DFT results

| Formula | Space group | System | Method | Average DOS within approximately ±0.4 eV of the Fermi level [states/eV per atom] |
|---|---|---|---|---|
| ScPd5S | P4/mmm | - | rev-vdW-DF2 | 0.430 |
| Ru5NiAl6 | P4/mmm | Au substituting for Ru (site 2 of 3), 1 in 20 | HSEsol | 0.409 |
| cubic Ni2SnS4 | Fd-3m, cubic | - | DFT (PBEsol) | 0.697 |
| cubic BaAu4Bi | F-43m, cubic | Ag_Au defect, 1 out of 16 | optPBE-vdW | 0.336 |
| Ta6NbN7 | Amm2 | - | HISS | 0.023 |
| monoclinic W5Mo7 | P2/m, monoclinic | Pb_Mo defect (site 4 of 4), 1 out of 14 | optB88-vdW | 0.597 |
| rhombohedral SnGe8Si | R3m, rhombohedral | C_Ge defect (site 4 of 8), 1 out of 24 | r2SCAN meta-GGA | 0.069 |
| rhombohedral Ir4Rh | R-3m, rhombohedral | neutral O_i defect, 35-site supercell | SOGGA | 1.001 |